DFT results

Crystal & Symmetry & System & Method & Remark & Result \\
\hline
TlHg2GaTe4 & I-42m & - & r2SCAN+rVV10 & - & atomic volume 32.1 A^3/atom \\
MnFe$_2$O$_2$F$_4$ & P4$_2$/mnm, tetragonal & - & r2SCAN+U & - & density ρ 4.39 g/cm³; ΔE vs. competing phases 42 meV per atom \\
NpOsPt & Cm & - & DFT (PBE) & - & E$_f$ -0.27 eV per atom \\
PbSnO$_3$ & P6$_3$22, hexagonal & - & r2SCAN meta-GGA & - & E$_f$ -1.62 eV per atom \\
MnFeIr2 & P4/mmm & - & DFT (PBE) & - & E$_f$ -0.18 eV per atom \\
KCu$_2$F$_6$ & Ima2, orthorhombic & - & r2SCAN meta-GGA & - & largest site-resolved magnetic moment 0.98 Bohr magnetons; μ$_{0M}$ 0.00 T; absolute spin polarisation at the Fermi level 4 %; energetic preference for ferromagnetism over the lowest-lying alternative ordering -53 meV per magnetic atom \\
Y$_2$CoTiO$_6$ & P2$_1$/m, monoclinic & - & r2SCAN+U & - & net spin moment 0.00 Bohr magnetons per atom \\
ScNbS2 & P63/mmc & no spin & r2SCAN meta-GGA & - & atomic volume 16.8 A^3/atom \\
Fe3BN3 & P4mm & - & r2SCAN meta-GGA & the magnetic order is undecided & net spin moment 0.48 Bohr magnetons per atom \\
CaCO$_3$ & Pnma, orthorhombic & - & HSE06 hybrid DFT & - & computed energy gap 6.90 eV \\
Na$_2$Al$_2$Sb$_2$O$_7$ & P$\bar{3}$, trigonal & - & r2SCAN meta-GGA & - & density ρ 3.90 g/cm³; ΔE vs. competing phases -4 meV per atom; cohesive energy per atom 4.93 eV per atom \\
Cs$_2$TlAsCl$_6$ & Fm$\bar{3}$m, cubic & - & r2SCAN meta-GGA & - & E$_f$ -1.51 eV per atom \\